Simulation summary

clean (100) facet of TiN, ordered monolayer of the alkyne C10H18 (R-C≡CH → RCC* + ½ H2, R = octyl), molecules packed at 4.48 per nm², 2 to a cell; rev-vdW-DF2 (remark: this kind of calculation missed its lab check); adlayer thickness from the outermost atom of the uncoated surface to that of the adsorbates, disregarding hydrogen 11.3 Å
pristine Ru(0001), ordered monolayer of the carboxylic acid C11H5F17O2 (R-COOH → RCOO* + ½ H2, R = 1H,1H,2H,2H-perfluorodecyl), molecules packed at 2.27 per nm², 1 to a cell; rev-vdW-DF2 (remark: this kind of calculation missed its lab check); adlayer thickness from the outermost atom of the uncoated surface to that of the adsorbates, disregarding hydrogen 11.8 Å
(101) surface of α-cristobalite SiO2 with a single-silanol density of 4.9 nm⁻², ordered monolayer of the silanetriol C12H25F3O3Si (O-H* + R-Si(OH)3 → O-Si(OH)2R* + H2O, R = 12,12,12-trifluorododecyl), molecules packed at 4.9 per nm², 2 to a cell; rev-vdW-DF2 (remark: this kind of calculation missed its lab check; the silanes aren't cross-linked); adlayer thickness from the outermost atom of the uncoated surface to that of the adsorbates, disregarding hydrogen 16.2 Å
pristine Ag(111), ordered monolayer of the thiol C8H18S (R-SH → RS* + ½ H2, R = octyl), molecules packed at 5.56 per nm², 2 to a cell; rev-vdW-DF2 (remark: this kind of calculation missed its lab check; without the metal adatoms that real thiolates bind); adlayer thickness from the outermost atom of the uncoated surface to that of the adsorbates, disregarding hydrogen 12.0 Å
pristine m-HfO2(-111), ordered monolayer of the phosphonic acid C12H11O3P (R-PO(OH)2 → RPO3H* + H*, R = biphenyl-4-yl, H* on a surface anion), molecules packed at 2.29 per nm², 1 to a cell; rev-vdW-DF2 (remark: this kind of calculation missed its lab check); adlayer thickness from the outermost atom of the uncoated surface to that of the adsorbates, disregarding hydrogen 6.9 Å
pristine Cu(111), ordered monolayer of the carboxylic acid C13H10O2 (R-COOH → RCOO* + ½ H2, R = biphenyl-4-yl), molecules packed at 5.21 per nm², 2 to a cell; rev-vdW-DF2 (remark: this kind of calculation missed its lab check); adlayer thickness from the outermost atom of the uncoated surface to that of the adsorbates, disregarding hydrogen 11.1 Å
pristine W(110), ordered monolayer of the phosphonic acid C6H6F9O3P (R-PO(OH)2 → RPO3H* + ½ H2, R = 1H,1H,2H,2H-perfluorohexyl), molecules packed at 2.83 per nm², 1 to a cell; rev-vdW-DF2 (remark: this kind of calculation missed its lab check); adlayer thickness from the outermost atom of the uncoated surface to that of the adsorbates, disregarding hydrogen 9.4 Å
pristine Mo(110), ordered monolayer of the carboxylic acid C3H6O2 (R-COOH → RCOO* + ½ H2, R = ethyl), molecules packed at 4.09 per nm², 2 to a cell; rev-vdW-DF2 (remark: this kind of calculation missed its lab check; a carboxylate has bent over, and binds through its carbon too); adlayer thickness from the outermost atom of the uncoated surface to that of the adsorbates, disregarding hydrogen 4.0 Å
pristine m-ZrO2(-111), ordered monolayer of the thiol C2H6S (R-SH → RS* + H*, R = ethyl, H* on a surface anion), molecules packed at 2.25 per nm², 1 to a cell; rev-vdW-DF2 (remark: this kind of calculation missed its lab check); adlayer thickness from the outermost atom of the uncoated surface to that of the adsorbates, disregarding hydrogen 2.4 Å
pristine α-Al2O3(0001), ordered monolayer of the sulfonic acid C10H5F17O3S (R-SO3H → RSO3* + H*, R = 1H,1H,2H,2H-perfluorodecyl, H* on a surface anion), molecules packed at 2.56 per nm², 1 to a cell; rev-vdW-DF2 (remark: this kind of calculation missed its lab check); adlayer thickness from the outermost atom of the uncoated surface to that of the adsorbates, disregarding hydrogen 11.5 Å
bare rutile TiO2(110), ordered monolayer of the phosphonic acid C8H19O3P (R-PO(OH)2 → RPO3H* + H*, R = octyl, H* on a surface anion), 5.23 molecules per nm², 2 per cell; rev-vdW-DF2 (remark: this kind of calculation missed its lab check; sensitive to the slab's thickness; not every molecule is bonded to the surface; protons moved, so the layer isn't quite the equation's product); adlayer thickness from the outermost atom of the uncoated surface to that of the adsorbates, disregarding hydrogen 12.0 Å
pristine Au(111), ordered monolayer of the thiol C10H5F17S (R-SH → RS* + ½ H2, R = 1H,1H,2H,2H-perfluorodecyl), molecules packed at 2.29 per nm², 1 to a cell; rev-vdW-DF2 (remark: this kind of calculation missed its lab check; without the metal adatoms that real thiolates bind; without the herringbone reconstruction); adlayer thickness from the outermost atom of the uncoated surface to that of the adsorbates, disregarding hydrogen 9.9 Å